Simulation summary

- α-PbO2-type ZnF₂(011) slab, outermost layer F, subsurface Zn, from the bulk band edges: r²SCAN E_vac − E_VBM 8.13 eV
- In1 O6 Sr2 Ta1(111̄) slab [No. 12], outermost layer O, subsurface InTaO₂, from the bulk band edges: r²SCAN E_vac − E_VBM 6.21 eV
- Gd11Y5O24 [C2], (21-1) surface, ending in 3 O over 3 O, 3 O, 3 O and Gd5Y, from the bulk band edges: r²SCAN E_vac − E_VBM 5.87 eV
- monoclinic ZnP₂(001) slab, outermost layer P, subsurface P and ZnP, from the bulk band edges: r²SCAN E_vac − E_VBM 5.24 eV